According to DFT-PBE, a (0 1 0) slab of HgPb₂Sn (space group Cm, no. 8) (5.1 Å film) has a work function of 4.0 eV.
At the rev-vdW-DF2 level, CdI2-type titanium ditelluride shows a density of states within about 0.2 eV of the Fermi level of 0.490 states/eV per atom and a mean Fermi velocity of 4.178 10⁵ m/s.
According to DFT (LDA), zinc-blende mercury telluride has a lattice constant a of 6.431 Å, a density of 8.196 g/cm³, a mean distance to the nearest neighbour of 2.785 Å and a mean distance from Hg to its 4 nearest neighbours of 2.785 Å. When it is measured, a = 6.434 Å (zincblende) and the density is 8.07 g/cm³ (zincblende).
According to DFT (LDA), a (1 1 0) slab of TiN (titanium nitride) (9.0 Å film) has a density of states within about 0.2 eV of the Fermi level of 0.396 states/eV per atom.
At the PET-OMAD-S (machine-learned potential) level, HfN₂Ti (space group C2/m, no. 12) shows a lowest optical phonon at the zone centre (negative if imaginary) of 126.0 cm⁻¹.
At the DFT-PBEsol level, a (10-10)-oriented film of Al₅GaN₆ (about 9 Å thick ({11-20} on the underlying hexagonal axes), with Sc for the outermost Al) shows a calculated smallest direct gap of 2.156 eV.
According to r²SCAN+rVV10, a (1 0 1) slab of ThCr2Si2-type As₂BaRh₂ (space group I4/mmm, no. 139) (7.7 Å film) (remark: doubtful: it includes the strain energy of another functional's geometry) has a surface energy of 1.0 J/m2.
According to PET-OMat-S (machine-learned potential), AlGaIn₂Se₄ (space group I222, no. 23) has a formation energy of -0.4 eV/atom.
At the DFT-PBE level, a (1 1 0) slab of thortveitite-type magnesium pyroarsenate (space group C2/m, no. 12) (5.2 Å film) shows an ionization energy of 7.6 eV.
At the DFT-PBEsol level, Al₂As₂InSb (space group I-4m2, no. 119) shows a volume of 27 Å³/atom.
According to DFT (LDA), a (11-20) slab of ZnSiN₂ (zinc silicon nitride) (space group P3m1, no. 156) (6.2 Å film) has an ionization energy of 5.7 eV.
At the r²SCAN+D3(BJ) level, S₃Se₄TeW₄ (space group P3m1, no. 156) shows a calculated widest gap near the Fermi level of 0.601 eV and a calculated gap between filled and empty levels of 0.601 eV.
According to DFT-r2SCAN, Ga substituting for Si in Ge3Si (space group P-6m2) (1 in 8) has a calculated widest gap near the Fermi level of 0.304 eV and a calculated gap between filled and empty levels of 0.000 eV.
At the r²SCAN+rVV10 level, a substitutional In impurity at the Zn site (In_{Zn}) (site 4 of 4) in S₂SeZn₃ (space group R3, no. 146) (1 in 12) shows a net spin moment of the cell of 0.953 μB and a largest spin moment on one atom of 0.261 μB.
At the DFT-PBEsol level, a (10-10) slab of WP (tungsten phosphide) (space group P6₃mc, no. 186) (10.4 Å film) shows a surface energy of -0.1 J/m2.
According to revPBE, a substitutional Te impurity at the Br site (Te_{Br}) in vacancy-ordered double perovskite rubidium hexabromostannate (space group Fm-3m, no. 225) (4.17% Te) has a net spin moment of the cell of 1 μB and a largest spin moment on one atom of 0.827 μB.
At the SevenNet-l3i5 (machine-learned potential) level, a substitutional Si impurity at the Ga site (Si_{Ga}) in GaTe (gallium telluride) (space group P-3m1, no. 164) (1 in 18) shows a substitution energy of 0.9 eV.
At the DFT-PBE level, the (001) surface of Zn2As3I (space group C2/c) (7.7 Å film) shows a work function of 4.7 eV.
At the DFT-HSE06 level, a 2D sheet of O₂PbZn (space group P4mm, no. 99) (4 layers) shows a calculated band gap of 0.8 eV.
At the DFT-HSE06 level, a substitutional Al impurity at the Si site (Al_{Si}) in Mg₂O₆SiSn (space group R3, no. 146) (1 in 7) shows a calculated widest gap near the Fermi level of 5.019 eV, a calculated gap between filled and empty levels of 0.382 eV, a net spin moment of the cell of 1 μB and a largest spin moment on one atom of 0.089 μB.
According to r²SCAN+rVV10, In substituting for Ge (next to 3 S) in SnGeSSe (space group Pm) (1 in 8) has a lattice constant a of 4.571 Å, a lattice constant b of 3.865 Å, a lattice constant c of 11.01 Å, a mean distance from the doped site to its 3 nearest neighbours of 2.683 Å and a change in volume per atom of 0.273 %.
According to PBEsol+D3(BJ), a (1 1 0) slab of rock-salt cesium chloride (space group Fm-3m, no. 225) (9.8 Å film) (remark: doubtful: it includes the strain energy of another functional's geometry) has a surface energy of 0.3 J/m2.
At the DFT-r2SCAN level, GeSiTi₂ (space group C2/m, no. 12) shows a density of states within about 0.2 eV of the Fermi level of 0.516 states/eV per atom.
According to DFT-r2SCAN, a (1 0 0) slab of Li₂CaSiO₄ (lithium calcium silicate) (space group I-42m, no. 121) (12.6 Å film) has a calculated band gap of 4.4 eV.
At the DFT-r2SCAN level, a neutral Ti vacancy (site 2 of 2) in HfZrTi2N4 (space group I-4m2) (32-atom cell) shows a mean outward shift of the defect site's first shell of neighbours of 0.102 Å and a largest shift of a host atom of 0.104 Å.
At the DFT (LDA) level, MgSb2 (space group P21/m) shows a density of states within about 0.2 eV of the Fermi level of 0.331 states/eV per atom.
At the CHGNet 0.3.0 (machine-learned potential) level, a 2D sheet of InSSb₃Se₂Te₃ shows an energy of mixing from InSb3Se3Te3 and InSb3S3Te3 as such sheets of -1.894 meV/atom.
According to DFT-PBE, a neutral Li-site vacancy (V_{Li}) in Br₂CsLi (space group P4/nmm, no. 129) (32-atom cell) (remark: doubtful) has a net spin moment of the cell of 0.181 μB and a largest spin moment on one atom of 0.062 μB.
According to DFT-PBEsol, a substitutional P impurity at the O site (P_{O}) (site 2 of 2) in CdO₄SiZn (space group I2₁2₁2₁, no. 24) (1 in 16) has a substitution energy of 5.1 eV.
According to MACE-MPA-0+D3(BJ) (machine-learned potential), a neutral O interstitial in LiZnNbO4 (space group P4122) (28-atom cell, from the pure elements) has a formation energy of 1.2 eV.
According to LAK, a 2D sheet of In₆SSe₅ (space group Cm, no. 8) (2 layers) (remark: doubtful) has an electron affinity of 4.1 eV.
At the optB88-vdW level, a neutral S-site vacancy (V_{S}) in SSe₃TaW (space group P3m1, no. 156) (24-atom cell, from the pure elements) (remark: doubtful: it includes the strain energy of another functional's geometry) shows a formation energy of 3.5 eV.